Simulation summary

r²SCAN with HSE06 band edges run on dreyerite (BiVO4), substitutional F impurity at the O site (F_O), defect formation energy minimized over growth conditions (remark: further charges may be stable) finished: formation energy with Fermi level in mid gap = 0.01 eV
r²SCAN with HSE06 band edges run on LaCuS2 in P21/c, no. 14, interstitial Cu (Cu_i), defect formation energy minimized over growth conditions finished: formation energy with Fermi level in mid gap = 0.73 eV